Simulation summary

RuPd2Ni3GeSi2 in Amm2 / r2SCAN meta-GGA / average volume per atom 13 Å³ per atom
M-type LuTaO₄ / MS-B86bl / calculated largest gap near EF 4.318 eV / calculated HOMO-LUMO energy gap ΔEHL 4.318 eV
La7Pt28Al19Sn2 in P1, close pair / DFT (PBEsol) / near-Fermi-level density of states (DOS, window half-width ≈ 0.4 eV) 0.320 states/eV per atom / pair binding energy (negative = bound) -1.234 eV
C14 TiZn₂ / r2SCAN meta-GGA / near-Fermi-level density of states (DOS, window half-width ≈ 0.4 eV) 0.436 states/eV per atom / spin polarization near EF -6.00 % / maximum atom-resolved spin moment 1.215 μ_B
hexagonal CoCuSn₂(112̄0) surface in P6̄m2, hexagonal, 6.0-Å-thick slab / HSE12s / magnetic moment 0.5 μB/atom
orthorhombic LaLu₂NiAl₃Ge₂ in Amm2, orthorhombic / r2SCAN meta-GGA / ρ_calc 7.317 g cm⁻³ / nearest-neighbor distance averaged over all atoms 2.672 angstrom / lattice parameter along the a axis 4.171 angstrom / b 12.15 angstrom / cell length c 6.933 angstrom / average bond length from Lu to its 11 closest atoms 3.083 angstrom
cubic Sc₂Pd in Fd3̄m, cubic, Ag(Pd), 1 of 8 replaced / DFT (PBEsol) (remark: doubtful: the moment doesn't fit the electron count, so bands are partly filled on this k-mesh) / calculated HOMO-LUMO energy gap ΔEHL 0.000 eV
Ta5Mo in C2/m, (100) surface, 4.9 Å film / HSE12 / calculated bandgap energy 0.0 eV
rhombohedral Ta₃V₃Rh₂ in R32, rhombohedral, neutral v(Ta), supercell size: 32 atoms, reference: pure elements / HSE06 hybrid DFT (remark: doubtful: it includes the strain energy of another functional's geometry) / defect formation energy 4.3 eV
Ga4Al2N3AsP2 in R3 / HSE06 hybrid DFT / calculated bandgap energy 0.0 eV
ZrRh5Al4 in P4/mmm, (110) surface, 8.4 Å film / vdW-DF3-opt1 / WF 4.7 eV
cubic Rh in Fm3̄m, cubic, Ru(Rh), 1 of 27 replaced / r2SCAN meta-GGA / near-Fermi-level density of states (DOS, window half-width ≈ 0.4 eV) 1.304 states/eV per atom
orthorhombic VNbO₄(010) surface in Cmm2, orthorhombic, 10.0-Å-thick slab / HISS (remark: doubtful: it includes the strain energy of another functional's geometry) / E_surf 0.7 J/m2
tetragonal Mg₇CuO₈ in P4/mmm, tetragonal, neutral V(Mg) (site 1 of 4), supercell size: 32 atoms, reference: pure elements / TM (remark: doubtful: it includes the strain energy of another functional's geometry) / defect formation energy 5.7 eV
monoclinic HfZr₂STe₅ in Cm, monoclinic, ultrathin sheet, 2-layer stack / HSE03 / calculated bandgap energy 0.0 eV
orthorhombic AgInS₂(100) surface in Pmn2₁, orthorhombic, 10.3-Å-thick slab / DFT (PBEsol) / ionization potential (IP) 5.5 eV
monoclinic Bi₃SbSTe₅ in Cm, monoclinic, neutral V(Te) (site 5 of 5), supercell size: 30 atoms, reference: pure elements / DFT-LDA / defect formation energy 1.8 eV
Ti2Ta2Co in I4/mmm, neutral Co-on-Ta antisite, 25-atom cell / optB86b-vdW / spin polarization near EF -0.90 % / maximum atom-resolved spin moment 0.300 μ_B
tetragonal Co₂CuAl₃(110) surface in P4/mmm, tetragonal, 10.0-Å-thick slab / SOGGA / near-Fermi-level density of states (DOS, window half-width ≈ 0.2 eV) 0.471 states/eV per atom / spin polarization near EF -12.16 % / maximum atom-resolved spin moment 0.731 μ_B
tetragonal TiTaNb₂N₄ in P4mm, tetragonal, neutral Nb(Ti), supercell size: 32 atoms, reference: pure elements / r2SCAN+SOC / defect formation energy 1.3 eV
HfZrCGe in P-6m2, neutral Zr vacancy, 32-atom cell / HSE03 / near-Fermi-level density of states (DOS, window half-width ≈ 0.4 eV) 0.266 states/eV per atom
InGa6As6Sb in Cm, neutral In-on-Ga antisite (site 1 of 6), 42-atom cell / HSE06 hybrid DFT (remark: doubtful: the k-mesh, or the interpolation on it, may be too coarse) / calculated HOMO-LUMO energy gap ΔEHL 0.056 eV
monoclinic Ti₄Co₃NiSi₄ in Pm, monoclinic / DFT (PBEsol) / E_form -0.9 eV/atom
tetragonal VW₄Si₃(101) surface in I4/mcm, tetragonal, 10.7-Å-thick slab / DFT (PBEsol) / calculated bandgap energy 0.0 eV
monoclinic MgMnBi₂S₄Cl₂ in C2/m, monoclinic / r2SCAN meta-GGA (remark: not the ground state) / maximum atom-resolved spin moment 4.446 μ_B
monoclinic Ca₂MgRuO₆ in C2/m, monoclinic, neutral Mg(Ru), supercell size: 40 atoms, reference: pure elements / PET-OMat-S (machine-learned potential) / defect formation energy 1.2 eV
rhombohedral BaSnO₃(112̄0) surface in R3̄, rhombohedral, 11.4-Å-thick slab / DFT-LDA (remark: doubtful: it includes the strain energy of another functional's geometry) / E_surf 0.9 J/m2
hexagonal Ta₂Ni₃Ge in P6₃/mmc, hexagonal / HSE12 / near-Fermi-level density of states (DOS, window half-width ≈ 0.4 eV) 0.785 states/eV per atom
MoRh3Zn2 in P4/mmm, (101) surface, 10.9 Å film / r2SCAN+SOC / WF 4.2 eV
monoclinic Cu₂Al₂SSe₃ in C2, monoclinic, Sb(Se) (site 2 of 2), 1 of 18 replaced / r2SCAN meta-GGA / lattice parameter along the a axis 12.23 angstrom / b 5.538 angstrom / cell length c 5.542 angstrom / ⟨dNN⟩ (dopant site, 4-fold coordination) 2.555 angstrom / ΔV/V (per-atom volumes) 1.188 %
orthorhombic MgNi₅P₂ in Immm, orthorhombic / DFT (PBEsol) / average volume per atom 12 Å³ per atom
GdPdAl, (101̄0) slab, thickness of about 12 Å, with substitution of the outermost Gd by Lu / DFT (PBEsol) / WF 3.4 eV